Computed values

the reaction C2H4* → CH2CH* + H* on Si-terminated Mo3Si(110) by harmonic transition-state theory on optB88-vdW//rev-vdW-DF2 (remark: the same calculation in rev-vdW-DF2 missed its lab check on barriers) → log10 kf(200 °C) in s⁻¹ 5.9, log10 kf(300 °C) in s⁻¹ 7.0, log10 kf(400 °C) in s⁻¹ 7.8, base-10 logarithm of the per-site reverse rate constant in s⁻¹ at 300 °C and unit coverages 8.4, log10 of the reactive sticking coefficient at 300 °C -3.3
amorphous InGaZnO₄, In atom (bonded to 6 O; 2.59 Å from the defect) at interstitial H (charge +1; as a hydroxyl; nearest metals Zn at 2.2 Å, In at 2.5 Å, In at 2.6 Å, Ga at 2.6 Å and In at 2.7 Å) by LAK on r2SCAN geometries (remark: such values missed their lab check, which had only other elements; a learned potential made the glass) → nuclear quadrupole interaction constant C_Q(¹¹⁵In) -148 MHz
overlayer of CH₃O on Si-terminated TaSi₂(10-12), simulation cell of 1.53 nm² in the surface plane by rev-vdW-DF2 (remark: not checked against measurements; the surface itself rearranges) → adlayer formation energy per adsorbate at 9.2 nm⁻², from CH₄(g), H₂O(g) and H₂(g) 0.24 eV
the reactant complex of the gas-phase silylation RhCl(PF3)2 + SiH2Cl2 → Rh(SiHCl2)(PF3)2 + HCl, singlet by PBE0-D3(BJ)//ωB97X-D3(BJ) (remark: not checked against measurements) → H − H(separated reactants) at 298 K -88.9 kJ/mol
normal As-As bond close to the interface between Al₂O₃ and the As-terminated In₀.₅Ga₀.₅As(001) surface, 1.2 Å into the In0.5Ga0.5As from interface 1, the upper As-terminated (001) face of In0.5Ga0.5As against Al2O3, total charge 0, reaction: among the atoms of As-As + HF, a step that breaks As-As, Al-O and F-H and forms As-As, As-H, Al-F and Al-F by HSE06 (remark: one path at one site in one model; an end point may not be fully relaxed; not checked against measurements) → energy of the final state relative to the initial state -1.49 eV
fragmentation of an isolated Co(CO)₂(NO)(N₂) molecule into Co(CO)₂(N₂)⁻ and NO upon electron attachment by PBE0-D3(BJ)//ωB97X-D3(BJ) (remark: not checked against measurements; the double hybrid and the other functionals disagree) → thermochemical threshold at 0 K 0.45 eV
an O vacancy in amorphous In-Ga-Zn oxide (In:Ga:Zn = 2:1:3), 162-atom sample no. 3 by HSE06 (relaxed in HSE06) + transition-state theory with r2SCAN prefactors (remark: a learned potential made the glass; not checked against measurements; a lower path may be missing) → base-10 logarithm of the defect diffusivity in cm²/s at 100 °C in the +2 charge state -19.9, base-10 logarithm of the defect diffusivity in cm²/s at 200 °C in the +2 charge state -15.8, base-10 logarithm of the defect diffusivity in cm²/s at 300 °C in the +2 charge state -13.2, base-10 logarithm of the defect diffusivity in cm²/s at 400 °C in the +2 charge state -11.4
isolated system of one neutral potassium atom and one neutral antimony atom, lowest state identified, spin-unrestricted SCF by scalar-relativistic r2SCAN → excess of α over β electrons at an interatomic distance of 2.2 Å 0.00, excess of α over β electrons at an interatomic distance of 2.4 Å 2, excess of α over β electrons at an interatomic distance of 2.6 Å 2, excess of α over β electrons at an interatomic distance of 2.8 Å 2